Computed values

Calculations on Ga₂Mn₂Si [No. 164] (biaxially strained by -2% in the (0001) plane) with DFT-LDA yield a net moment of 0.53 μB per atom.
Calculations on Pd₄La₂P₃ [No. 119] with r2SCAN meta-GGA yield a lowest optical phonon at the zone centre (negative if imaginary) of 66.18 cm⁻¹.